When interstitial H in Cu2HgAl2Te5 [C2221] is calculated with the study of a defect (r2SCAN+rVV10, against HSE06's band edges), the defect's formation energy in mid-gap, under the growth that favours it is 1.48 eV.
We ran the study of a defect (r2SCAN, against HSE06's band edges) on Sc incorporated on the Si sublattice in Al7Si28BC28N8 [P3m1, No. 156] and found that its defect's formation energy in mid-gap, under the growth that favours it is 3.02 eV.